the gas-phase reaction ZnMe(OtBu) → ZnMe(OH) + Me2C=CH2 / transition-state theory on ωB97M(2)//PBE0-D3(BJ) (remark: not checked against measurements) / log10 of the high-pressure-limit rate constant in s⁻¹ at 200 °C -14.4 / log10 of the high-pressure-limit rate constant in s⁻¹ at 300 °C -9.5 / log10 of the high-pressure-limit rate constant in s⁻¹ at 400 °C -6.0
cubic InP (No. 216), substitutional As solute on the P site at a coherent (111) twin boundary, twinned by rotation, not reflection, net charge 0 / PBEsol on rescaled r2SCAN geometries (VASP) (remark: not checked against measurements) / E_seg at the site nearest the fault plane, negative for binding 0.000 eV
threefold-coordinated Si atom with one dangling bond and three Si neighbours, near the interface between Al2O3 and Si(001), 0.6 Å inside the Si from interface 2, where its bottom (001) surface meets Al2O3 / HSE06 (remark: one site in one model; this method failed its lab check) / trap energy E_T − E_V for the +1/0 transition, referenced to the Si valence band 0.02 eV / E_CBM(Si) − ε(+1/0) 1.10 eV / (+1/0) charge transition level above the a-Al2O3 VBM 3.45 eV / E_CBM(a-Al2O3) − ε(+1/0) 1.99 eV / trap energy E_T − E_V for the 0/-1 transition, referenced to the Si valence band 0.76 eV / E_CBM(Si) − ε(0/-1) 0.37 eV
amorphous InGaZnO4 generated with a cooling rate of 270 K/ps, Ga atom (bonded to 4 O; 2.76 Å from the defect) at interstitial H (charge -1; as H on metal; nearest metals Zn at 1.6 Å, Zn at 2.0 Å, In at 2.7 Å, Ga at 2.8 Å and Zn at 3.1 Å) / LAK on r2SCAN geometries (remark: such values missed their lab check; a learned potential made the glass; usually not the lowest form at this charge; includes a lasting rearrangement of the glass) / ⁷¹Ga quadrupole coupling constant (C_Q) -16.4 MHz
3C-SiC (No. 216), Sc_C, charge state +3, off-site Sc (interstitial–vacancy-like), free-carrier scattering neglected, defect concentration 1×10²⁰ cm⁻³ / PBEsol (partly with r2SCAN force constants) + T-matrix and Boltzmann transport (remark: the same calculation in r2SCAN missed its lab check on dopants that give free carriers; from a small supercell, whose images affect the defect strongly) / average phonon-defect scattering rate at 2 THz due to the mass difference only 0.11 ns⁻¹ / average phonon-defect scattering rate at 3 THz due to the mass difference only 0.68 ns⁻¹ / average phonon-defect scattering rate at 4 THz due to the mass difference only 2.8 ns⁻¹ / average phonon-defect scattering rate at 6 THz due to the mass difference only 32 ns⁻¹ / average phonon-defect scattering rate at 8 THz due to the mass difference only 77 ns⁻¹ / average phonon-defect scattering rate at 12 THz due to the mass difference only 34 ns⁻¹
the aqueous cleavage of the Si-C bond of SiF3-CH3 (a cluster model of a low-k organosilicate) by HF, no further explicit waters, etchant at 1 mol/L, direct path with no adduct / PBE0-D3(BJ)/SMD//B3LYP-D4 (remark: this method missed its lab check) / activation free energy at 25 °C (largest rise from the reactants or any earlier minimum) 163.3 kJ/mol / log10 of the per-bond transition state theory rate in s⁻¹ at 25 °C in 1 M etchant -15.8
F⁻ formation from gaseous IrF2Cl by electron-induced ion-pair dissociation, leaving IrFCl⁺ / PBE0-D3(BJ)//ωB97X-D3(BJ) (remark: not checked against measurements) / reaction threshold energy from thermochemistry at 0 K 10.12 eV
one Nb atom on suspended single-layer 1H-MoSe2 with two adjacent Se2 double vacancies, each an empty column / rev-vdW-DF2 on r2SCAN+rVV10 geometries (remark: the same calculation in r2SCAN+rVV10 missed its lab check) / adsorption energy at the most stable site, relative to the isolated atom (positive = bound) 6.98 eV / E_TS (through-sheet penetration, free atom = 0) -6.25 eV / lowest-energy-site energy with respect to an adatom on the pristine monolayer -4.52 eV / energy at the through-sheet saddle point with respect to an adatom on the defect-free sheet -3.79 eV
scandium-doped zinc blende AlN, 8.33 at.% on the cation sublattice, cell and ions relaxed to zero stress, single Al44Sc4N48 SQS cell / LDA / a-axis lattice constant 4.381 Å
α-cristobalite SiO2(101) with 4.9 × 10^14 cm⁻² single silanols, after adsorbing 4.9 × 10^14 cm⁻² HF, 1.63 nm² slab cell / r2SCAN+rVV10 / q_F from Bader charge analysis, averaged over added F with 1 Si in the first coordination shell -0.86 e / mean F-Si bond distance for added F coordinated to 1 Si 1.576 Å
MoH2Cp2 adsorbed on Mo/N-terminated β-Mo2N(001) / RPBE//rev-vdW-DF2 (remark: the same calculation in rev-vdW-DF2 missed its lab check on binding energies) / harmonic-oscillator adsorption free energy at 10 Pa, 200 °C 0.00 eV / harmonic-oscillator adsorption free energy at 10 Pa, 300 °C 0.29 eV / harmonic-oscillator adsorption free energy at 10 Pa, 400 °C 0.59 eV
reaction in water of the HF2⁻ anion with the silicon nitride model compound Si(OH)3-NHSiH3 to break the Si–N bond, associative attack at 1 molar etchant, with 3 more water molecules included explicitly / r2SCAN-D4/SMD//B3LYP-D4 (remark: this method missed its lab check; the change with temperature is unreliable; ωB97M-V's Si-N barriers are far below those from measured etch rates) / log10 of the per-bond transition state theory rate in s⁻¹ at 80 °C in 1 M etchant 5.3